Computed values

compound	symmetry	case	method	result
beta-Mo₂NdRbO₈	-	interstitial O	r²SCAN with HSE06 band edges	no. of unpaired e⁻ (charge +2) 2; no. of unpaired e⁻ (charge +1) 1; no. of unpaired e⁻ (charge 0) 0.00; no. of unpaired e⁻ (charge -2) 0.00
Cu3PSe3S	Cm	interstitial Cu	r²SCAN with HSE06 band edges	no. of unpaired e⁻ (charge +1) 0.00; no. of unpaired e⁻ (charge 0) 1